Computed values

The (10-10) face of Ru3PtGa4 intermetallic (R-3m, rhombohedral) (6.1 Å thick) was studied in r²SCAN+D3(BJ), where its electron work function equals 4.60 eV.